Simulation summary

r²SCAN predicts that Rb2YBiS4 (R-3m, #166) has an ion-clamped dielectric constant (r²SCAN) of 5.64.